First-principles data

| Compound | Case | Theory | Remark | Bader charge of O (ground state) [e] | Bader charge of O (with the core hole, counting its charge) [e] | Range of the initial-state O 1s shifts over the like atoms (highest less lowest) [eV] |
|---|---|---|---|---|---|---|
| amorphous SiO₂ bearing 4.1 OH groups per square nanometer | surface O atom (bonded to Si, and to B of the adsorbate; 0.5 Å below the adsorbate-free surface's top heavy atom; one of 3 alike) beside the adsorbed product of the step O-H* + (O)2BCl* → (O)3B* + HCl (earlier: BCl3 binds at O-H and loses Cl as HCl, then the grafted group loses Cl as HCl to another O-H), adsorbate coverage of 0.69 per nm² | r2SCAN on r2SCAN+rVV10 geometries | one small patch, and a learned potential made the glass; the surface is metastable, as it has a lower form; the product may have lower forms | -1.57 | -0.86 | 0.41 |